Simulation summary

[DFT (PBEsol)] Ti5Mo [P-3m1]: density of states within about 0.2 eV of the Fermi energy = 1.816 states/eV per atom
[r2SCAN meta-GGA] rhombohedral NbTi2Hf2N5 [R-3m, No. 166]: density of states within about 0.2 eV of the Fermi energy = 0.344 states/eV per atom
[r2SCAN meta-GGA] tetragonal Bi2AuAgSr2 [P-4m2, No. 115], uniaxial [100] strain of +1%: density of states within about 0.2 eV of the Fermi energy = 0.056 states/eV per atom, energy relative to the unstrained structure = 0.418 meV atom⁻¹, stress along the uniaxial loading direction (positive for tension) = 0.437 GPa
[HSE06 hybrid DFT] tetragonal AlZn4Cu5 [P4/mmm, No. 123]: density of states within about 0.2 eV of the Fermi energy = 0.185 states/eV per atom
[DFT (PBEsol)] rhombohedral MoSi4C5 [R3m, No. 160], under biaxial strain of +1% in the (0001) plane: density of states within about 0.2 eV of the Fermi energy = 0.134 states/eV per atom, energy relative to the unstrained structure = 3.603 meV atom⁻¹, ⟨σ∥⟩ (tension positive) = 5.356 GPa
[r2SCAN meta-GGA] orthorhombic InHgPdPt [Pmmm, No. 47]: density of states within about 0.2 eV of the Fermi energy = 0.415 states/eV per atom, mean Fermi speed = 7.207 10⁵ m/s
[SCAN+rVV10] cubic Sc6Mg2O [Fm-3m, No. 225], under biaxial strain of -1.5% in the (110) plane: density of states within about 0.2 eV of the Fermi energy = 0.942 states/eV per atom, energy relative to the unstrained structure = 5.072 meV atom⁻¹, ⟨σ∥⟩ (tension positive) = -2.073 GPa
[HSEsol+SOC] trigonal Ag3NiBa2Si2 [P3m1, No. 156], pressurized to 2 GPa: density of states within about 0.2 eV of the Fermi energy = 0.311 states/eV per atom
[DFT (PBEsol)] VRh3 [P63/mmc], on the lattice of VCu3: density of states within about 0.2 eV of the Fermi energy = 0.516 states/eV per atom
[r2SCAN meta-GGA] orthorhombic WRuO4 [Cmmm, No. 65]: density of states within about 0.2 eV of the Fermi energy = 0.406 states/eV per atom
[HSE06 hybrid DFT] rhombohedral Au3Pt5 [R-3m, No. 166] (remark: doubtful): density of states within about 0.2 eV of the Fermi energy = 0.540 states/eV per atom
[MGGAC] orthorhombic CSi4 [Imm2, No. 44]: density of states within about 0.2 eV of the Fermi energy = 0.040 states/eV per atom
[N12] tetragonal USbS [I4/mmm, No. 139]: density of states within about 0.2 eV of the Fermi energy = 1.751 states/eV per atom, spin polarization around the Fermi energy = 80.95 %, largest atomic spin magnetic moment = 2.503 Bohr magnetons
[DFT (PBEsol)] orthorhombic NiIrMnTa [Pmmm, No. 47]: density of states within about 0.2 eV of the Fermi energy = 0.862 states/eV per atom, mean Fermi speed = 3.230 10⁵ m/s, spin polarization around the Fermi energy = 7.31 %, largest atomic spin magnetic moment = 1.947 Bohr magnetons, orbital magnetic moment of the most magnetic element = 0.019 Bohr magnetons
[v2-sregTM] rhombohedral AgCSe3 [R-3c, No. 167]: density of states within about 0.2 eV of the Fermi energy = 0.424 states/eV per atom
[r2SCAN meta-GGA] triclinic Al5Ir4 [P-1, No. 2], in the Ag4Al5 lattice: density of states within about 0.2 eV of the Fermi energy = 0.670 states/eV per atom
[DFT (PBEsol)] CrAg3S4 [P-43m]: density of states within about 0.2 eV of the Fermi energy = 0.467 states/eV per atom, spin polarization around the Fermi energy = 74.70 %, largest atomic spin magnetic moment = 1.296 Bohr magnetons
[r2SCAN meta-GGA] tetragonal Pd2FeTi [I4/mmm, No. 139] (remark: doubtful): density of states within about 0.2 eV of the Fermi energy = 0.609 states/eV per atom, mean Fermi speed = 4.118 10⁵ m/s, spin polarization around the Fermi energy = -36.38 %, G_VRH = 78.59 GPa, E_VRH = 205.1 GPa, elastic stiffness constant C11 = 229.1 GPa
[PBEsol+SOC] hexagonal FeS [P-6m2, No. 187] (remark: not the ground state): density of states within about 0.2 eV of the Fermi energy = 0.936 states/eV per atom, largest atomic spin magnetic moment = 2.155 Bohr magnetons, maximum on-site orbital magnetic moment (absolute value) = 0.036 Bohr magnetons [measured: FeS (hexagonal): ordered moment 4 μB (for Fe, neutron diffraction)]
[mBEEF] tetragonal Al4NiPtRu2 [P4mm, No. 99], in the Ru2CoNiAl4 lattice: density of states within about 0.2 eV of the Fermi energy = 0.335 states/eV per atom
[OFR2] tetragonal CoCaSb2 [P4/nmm, No. 129], pressurized to 6 GPa: density of states within about 0.2 eV of the Fermi energy = 0.506 states/eV per atom, spin polarization around the Fermi energy = 10.51 %, largest atomic spin magnetic moment = 0.590 Bohr magnetons
[DFT-LDA] cubic Co2MnGe [Fm-3m, No. 225]: density of states within about 0.2 eV of the Fermi energy = 0.349 states/eV per atom, mean Fermi speed = 4.670 10⁵ m/s, spin polarization around the Fermi energy = 84.48 %, largest atomic spin magnetic moment = 2.876 Bohr magnetons [measured: ordered moment 3.61 μB (for Mn, spin moment, neutron scattering)]
[r2SCAN meta-GGA] Sr2PtCu [P63/mmc], +1.5% biaxial strain in the (0001) plane: density of states within about 0.2 eV of the Fermi energy = 0.662 states/eV per atom, energy relative to the unstrained structure = 4.425 meV atom⁻¹, ⟨σ∥⟩ (tension positive) = 1.471 GPa
[WC] orthorhombic AlCuNiPt [Pmmm, No. 47]: density of states within about 0.2 eV of the Fermi energy = 0.263 states/eV per atom, mean Fermi speed = 4.606 10⁵ m/s